Simulation summary

At the PBEsol ΔSCF on r²SCAN+rVV10 geometries level, a surface Al atom (bonded to 9 Al, and to Co of the adsorbate; 0.1 Å above the adsorbate-free surface's top heavy atom) beside the adsorbed product of the step CoCp2 → Co(C5H5)* + C5H5* on bare (111)-oriented aluminum surface (0.91 nm⁻² coverage) (remark: its lab check passed, but had no case like this; the product may have lower forms) shows an Al 2p3/2 core-level binding energy (CLBE, Fermi-level reference, aligned to one measured peak) of 72.86 eV and a ΔEB(Al 2p3/2) relative to the substrate line of 0.21 eV.